Computed values

[LAK on r2SCAN geometries] amorphous In-Ga-Zn oxide (In:Ga:Zn = 1:3:2), O atom (bonded to 1 In, 1 Ga and 2 Zn; 3.25 Å from the defect) at interstitial H (charge +1; as a hydroxyl; nearest metals Ga at 2.4 Å, Zn at 2.5 Å, Zn at 2.8 Å, Zn at 2.9 Å and Zn at 2.9 Å) (remark: such values missed their lab check; a learned potential made the glass): oxygen-17 quadrupolar coupling C_Q = -3.48 MHz
[transition-state theory on optB88-vdW//r2SCAN+rVV10] bare Mo(110) slab, reaction Si(nBu)(OH)3 → C4H11O3Si* + H* (by O-H scission; Si(nBu)(OH)3 = butyltrihydroxysilane), at a gas pressure of 10 Pa, in a 1.12 nm² simulation cell (remark: r2SCAN+rVV10 missed its lab check on sticking probabilities; with estimated vibrations): log10 of the net turnover frequency in s⁻¹ at 150 °C, neglecting competing reactions = 4.3, log10 of the net turnover frequency in s⁻¹ at 250 °C, neglecting competing reactions = 4.3, log10 of the net turnover frequency in s⁻¹ at 350 °C, neglecting competing reactions = 4.3, log10 of the net turnover frequency in s⁻¹ at 450 °C, neglecting competing reactions = 4.2
[DFT-r2SCAN] amorphous InGaZnO₄ cooled from the melt at 270 K/ps, O atom (bonded to 3 In and 1 Ga; 3.22 Å from the defect) at interstitial H (charge +1; as a hydroxyl; nearest metals In at 2.7 Å, Zn at 2.8 Å, In at 2.8 Å, In at 3.1 Å and In at 3.1 Å) (remark: such values missed their lab check; a learned potential made the glass; includes a lasting rearrangement of the glass): oxygen-17 quadrupolar coupling C_Q = -3.31 MHz, EFG tensor asymmetry = 0.24
[DFT-PBEsol] single Re adatom on clean α-Al₂O₃(0001), adsorbed without reacting with the surface (remark: the same calculation in r2SCAN+rVV10 missed its lab check): binding energy relative to the free atom (positive = bound) = 1.48 eV
[DFT (LDA)] Tb-doped monoclinic HfO₂ (P21/c) with Tb on 12.5% of cation sites and charge-compensating vacancies on 3.12% of O sites, σ = 0, single SQS configuration, Hf₂₈Tb₄O₆₂: mean strain-clamped static permittivity, electronic plus ionic = 17.3, minimum principal value of the static relative permittivity tensor at fixed strain = 14.9, intermediate principal static dielectric constant at constant strain = 17.7, highest principal static relative permittivity at constant strain = 19.3
[DFT-r2SCAN] an extra Al atom in amorphous Sc2O3, charge +1, mean over cells' lowest sites (remark: a learned potential made the glass; charge or spin leaves the guest in some cells): Bader charge of Al = 2.02 e, total magnetisation = 0 Bohr magnetons
[r2SCAN on r2SCAN+rVV10 geometries] slab model of the tetragonal ZrO₂ (101) surface (P42/nmc, free-standing, 5 cation layers), Miller indices referred to a 3.6 × 3.6 × 5.2 Å cell, 4 HF adsorbed per 45 Å² surface cell on each side (remark: not checked against measurements; sensitive to the arrangement of H): absolute vacuum-level difference between the two surfaces = 0.01 eV
[rev-vdW-DF2] low-cristobalite SiO₂(101) (NH₂ coverage: 4.9 nm⁻²), band of the rock of CH2 bonded to C and N (mixed with the rock of CH3 bonded to C; the lower in wavenumber of 2 such; one mode per cell) at the reacting site after the step N-H* + Hf(NEtMe)4 → N-Hf(NEtMe)3* + HNEtMe, 1.6 nm² per periodic cell (remark: not checked against measurements; one of several forms of this termination; the product may have lower forms): infrared intensity per cell for polarization perpendicular to the surface = 0.3 km/mol
[ωB97M-V//ωB97X-D3(BJ)] gas-phase ion-pair formation e⁻ + HfCp → Hf⁺ + Cp⁻ + e⁻ (remark: not checked against measurements; spin-contaminated; an atom's spin-orbit lowering may be too small): E_th (thermochemical, 0 K) = 8.87 eV
[DFT-r2SCAN] P-for-Si substitution at the (211) twin boundary in C11b WSi₂, X_Si substitutional at the GB, distance to GB plane 2.0 Å, one X atom per 0.85 nm² (remark: not checked against measurements): solute segregation energy, referenced to a substitutional site in bulk WSi₂ (negative values favour segregation) = -0.09 eV
[BEEF-vdW on rescaled rev-vdW-DF2 geometries] Cl in place of one Si atom in the top plane of the Co/Si-terminated CoSi(100) surface, Cl relaxes off the site (remark: the same calculation in rev-vdW-DF2 missed its lab check on pure metals; the clean slab may be magnetic): E_sub (Cl from HCl(g) − ½H₂(g), Si to Si(s)) = 0.51 eV
[transition-state theory on ωB97M(2)//PBE0-D3(BJ)] the gas-phase reaction Ba(NEt2)2 → BaH(NEt2) + EtN=CHMe (remark: not checked against measurements; the saddle lies below the separated products): log10 of the high-pressure-limit rate constant in s⁻¹ at 200 °C = 2.4, log10 of the high-pressure-limit rate constant in s⁻¹ at 300 °C = 4.7, log10 of the high-pressure-limit rate constant in s⁻¹ at 400 °C = 6.0
[transition-state theory on optB88-vdW//r2SCAN+rVV10] amorphous HfO₂ with 6.7×10¹⁴ OH/cm², reaction O-H* + Hf(MeCp)2Me2 → O-Hf(MeCp)2Me* + CH4 (Hf(MeCp)2Me2 = dimethylbis(methylcyclopentadienyl)hafnium) at a full inhibitor layer of butanethiol (bound by BuSH + OH* → C4H9S* + H2O; 3.3 per nm²), less one molecule per cell,, at a gas pressure of 10 Pa, in a 1.19 nm² simulation cell (remark: not checked against measurements; one patch of a glass that a learned potential made; with estimated vibrations): log10 of the net turnover frequency in s⁻¹ at 150 °C, neglecting competing reactions = 4.1, log10 of the net turnover frequency in s⁻¹ at 250 °C, neglecting competing reactions = 3.5, log10 of the net turnover frequency in s⁻¹ at 350 °C, neglecting competing reactions = 2.6
[r2SCAN+rVV10] Ta(NtBu)(NEt2)3 adsorbed on bare InP(110), molecularly adsorbed at 0.51 per nm² (remark: this method missed its lab check): E_ads (negative for stable adsorption) = -1.57 eV
[HSE06 on r2SCAN geometries] amorphous indium gallium zinc oxide with an atomic ratio of In:Ga:Zn = 3:1:2, O atom (bonded to 4 In; 2.38 Å from the defect) at an O vacancy holding one H (charge +1; as H on metal; the missing O was bonded to 3 In and 1 Zn; nearest metals Zn at 1.7 Å, In at 2.2 Å, In at 2.5 Å, In at 2.6 Å and In at 3.4 Å) (remark: such values missed their lab check; a learned potential made the glass; includes a lasting rearrangement of the glass): oxygen-17 quadrupolar coupling C_Q = 1.03 MHz
[ωB97M-V//ωB97X-D3(BJ)] dissociative (e,2e) reaction of gas-phase Rh(O)H leading to neutral RhH and the O⁺ ion (remark: not checked against measurements): E_th (thermochemical, 0 K) = 17.30 eV
[PBEsol on r2SCAN geometries] Ta₄N₅ (tantalum nitride) in No. 87, interstitial aluminum (remark: not checked against measurements): solution energy of Al relative to bulk Al = 0.24 eV
[DFT-r2SCAN] an O vacancy with 2 N in place of 2 O beside it near the interface of amorphous Al2O3 on amorphous InGa3Zn2O8, 0.7 Å into the amorphous Al2O3 from interface 1 (remark: one site in one model; a metastable level in HSE06; the glass itself may hold the carrier; includes a wider rearrangement of the stack; the same calculation in HSE06 missed its lab check): +2/+1 trap level above the valence band edge of amorphous InGa₃Zn₂O₈ = 1.17 eV, +1/0 trap level above the valence band edge of amorphous InGa₃Zn₂O₈ = 1.11 eV
[r2SCAN + Boltzmann transport with a constant mean free path] Zr5CuSb3 in P63/mcm, r2SCAN structure (remark: this method missed its lab check; so anisotropic that a polycrystal's value can lie far from the mean): Hall carrier density at 295 K from the absolute value of the average Hall coefficient = 1.36 ×10²² cm⁻³, μ_H/λ at 295 K (mean free path λ in nm) = 1.95 cm² V⁻¹ s⁻¹
[DD-r2SCAN] MgO in Fm-3m, P on O's site, in its lowest form at each charge (remark: not checked against measurements): (0/-1) defect level above the top of the valence band = 4.39 eV, pressure dependence of the (0/-1) level above E_V, d(E_T − E_V)/dP = 25 meV/GPa, pressure coefficient of E_C − ε(0/-1) = 39 meV/GPa
[HSE06-D3(BJ)//r2SCAN+rVV10] YF3(010), ligand transfer F* + Al(CH3)3 → CH3* + AlF(CH3)2, which hands CH3 to a top Y atom (originally bonded to 8 F), 1.66 nm² cell (remark: r2SCAN+rVV10 missed its lab check on barriers; a higher saddle may lie on the way; a lower path may exist; the saddle may be that of another motion): forward activation barrier starting from the adsorbed reactant = 1.20 eV, transition-state energy vs. reactants at infinite separation = -0.03 eV, reverse barrier from the adsorbed products = 1.05 eV, overall activation barrier including product desorption (maximum energy increase from any state to a subsequent one) = 1.99 eV
[r2SCAN+rVV10] Si₄₂C₁₀O₆₄ model of amorphous silicon oxycarbide containing 9 at.% carbon and no hydrogen, reaction Si-C + H2 → Si-H + H-C of one molecule with one Si-C bond, for one 2.05 Å bond picked to give a low-energy transition state, where C bonded to 4 Si (at 100°, 101° and 113° to the bond) is displaced from Si bonded to 2 O and 2 C (remark: barely checked against measurements; the glass is a bond-switching model; other bonds change too; probably about 0.2 eV too low, to judge by coupled cluster on molecules): transition-state energy relative to the gas-phase molecule and pristine glass = 1.45 eV, energy barrier relative to the most stable pre-reaction complex at the bond = 1.56 eV
[ωB97M-V/SMD//B3LYP-D4] intermediate in the aqueous cleavage of the Zr-N bond of ZrF3-NHZr(OH)3 (a cluster model of the oxidised surface of a nitride of Zr) by F⁻, 3 further explicit waters, etchant at 1 mol/L, a path on which the metal first binds the new group; at this point: with the bond whole and a new group other than water on the metal: Wiberg bond order between the central Zr and the leaving N = 0.44, IAO partial charge of the central Zr = 1.84 e, IAO charge on the leaving N = -1.01 e, Wiberg bond index (WBI) for the new Zr-O bond = 0.62
[CCSD(T)//ωB97X-D3(BJ)] gas-phase dissociative electron attachment e⁻ + BH2(SMe) → BH2⁻ + SMe (remark: not checked against measurements; a ground state's spin is unsure): E_th (thermochemical, 0 K) = 4.49 eV